DFT results

## Br8K3Tl3V (R-3m)
r2SCAN+U+rVV10 results
calculated bandgap energy: 2.71 eV

## CaLa2O6Sn (R-3)
r2SCAN results
per-atom electron population of the occupied Sn(5p) states: 0.8
Sn 5p-band center vs. VBM (occupied states): -3.23 eV
per-atom electron population of the occupied O(2p) states: 5.0
O 2p-band center vs. VBM (occupied states): -1.51 eV